transition-state theory on r2SCAN+rVV10 predicts that tricarbonyl(2,3-dimethylbutadiene)ruthenium adsorbed on a full inhibitor layer of acetic acid (bound by AcOH + OH* → C2H3O2* + H2O; 3.4 per nm²), less one molecule per cell, on a-SiO2 (4.1 OH/nm²) (1.45 nm² surface unit cell) (remark: not checked against measurements; one patch of a glass that a learned potential made; the slab has a lower form; with estimated vibrations) has an Arrhenius Ea for molecular desorption at 250 °C of 0.62 eV, a lg(A/s⁻¹) for desorption of the undissociated molecule, T = 250 °C of 18.4, a log10(k_des/s⁻¹) for molecular desorption at 150 °C of 11.0 and a log10(k_des/s⁻¹) for molecular desorption at 250 °C of 12.4.
harmonic transition-state theory on r2SCAN+rVV10//rev-vdW-DF2 predicts that the reaction SiH3SiH2SiH2* → SiH3SiH2* + SiH2* on Si-terminated C49-TiSi2(021) (axes a < c < b) (remark: the same calculation in rev-vdW-DF2 missed its lab check on barriers) has a log10 k_fwd (s⁻¹) at 200 °C of 6.1, a log10 k_fwd (s⁻¹) at 300 °C of 7.3, a log10 k_fwd (s⁻¹) at 400 °C of 8.2 and a log10 of the reverse rate constant in s⁻¹ at 300 °C, per site at unit coverages of 3.0.
HSE06 on r2SCAN+rVV10 geometries gives LaScO3 perovskite (P-1 phase, (110) film, biaxial strain of 0%) (remark: not checked against measurements) a calculated energy band gap of 5.8 eV.
HSE gives a defect pair of an Al vacancy defect and an Y dopant on an Al site in AlN (spin-polarized, total moment 3 μB at charge state 0 and 2 μB at charge state -1) (remark: the spin is unsure; such values missed their lab check) a full width at half maximum of the emission band at 0 K for electron capture at charge 0 of 0.42 eV and a photoluminescence linewidth at 0 K for recombination of a valence-band hole with the defect in charge state -1 of 0.44 eV.
RPBE//r2SCAN+rVV10 gives the etch step (*Si)2SiF2 + HCl(g) → (*Si)SiClF2 + *SiH (HCl breaking the Si-Si back bond; once the site has reacted with 1 F2) on F/Si(111) at a coverage of one F on every top-layer Si atom (1.15 nm² supercell) (remark: not checked against measurements; an adsorbed atom starts beneath the surface) an energy change on adsorption of the intact reactant (negative if bound) of 0.06 eV.
r2SCAN+rVV10 gives antipolar orthorhombic ZrO2 (Pbca) with 6.25 cat.% Al, 6.25 cat.% Gd and charge-compensating oxygen vacancies (3.12% of O sites) (cell and ions relaxed to zero stress, single Zr28Al2Gd2O62 SQS cell) an average effective coordination number of O of 3.3 and a mean bond length around O of 2.127 Å.
RPBE//rev-vdW-DF2 gives the reaction NiCp(NO)(g) + 4 SiHCl3(g) + 4 H2(g) → NiSi(s) + CpH(g) + 3 SiCl2(g) + 6 HCl(g) + NH3(g) + H2O(g) (remark: this method missed its lab check, putting depositions too far uphill) an electronic energy of reaction of 4.28 eV, a reaction free energy at 200 °C with each gas at 1 bar of 2.03 eV, a reaction free energy at 300 °C with each gas at 1 bar of 1.50 eV and a reaction free energy at 400 °C with each gas at 1 bar of 0.98 eV.
HSE06 on r2SCAN geometries gives an O atom (bonded to 1 In and 2 Zn at 1.84 to 2.11 Å) in In-Ga-Zn oxide (amorphous, 2:1:3 metal atomic ratio) (melt-quench model no. 2, without defects) (remark: such values missed their lab check; a learned potential made the glass) a ¹⁷O quadrupole coupling C_Q (eQV_zz/h) of 4.19 MHz.